Computed values

crystal	symmetry	case	functional	result
rhombohedral C4Cl3CoO4Ge	R3	at a pressure of 2 GPa	HSE06+D3(BJ)	mean atomic volume 17 Å3/atom
rhombohedral C6H12N3OP	R3m	at a pressure of 4 GPa	HSE06+BSE	E_b^exc of the direct-exciton ground state 1.159 eV; index of refraction at 589 nm (excitons included) 1.834
K2MnGeF6	R-3	spins up-up-down	HSE06 hybrid DFT	calculated bandgap energy 4.4 eV
rhombohedral Ti2InN	R3m	-	SG4	mean density of states in a window of roughly ±0.2 eV centred on E_F 0.575 states/eV per atom; average electron speed at the Fermi level 2.626 10⁵ m/s